Calculated properties

| Formula | Symmetry | Functional | Energy of formation [eV/atom] |
|---|---|---|---|
| Li₃Ag₃F₅Br | P3m1, trigonal | LDA | -2.00 |
| Heusler ScCu2In | Fm-3m | PBE | -0.32 |
| La-Au-Cd-Cu compound LaAuCdCu | F4̄3m, cubic | PBEsol | -0.37 |
| Mg₄AsCl₅ | P6̄2m, hexagonal | SevenNet-l3i5 (machine-learned potential) | -1.50 |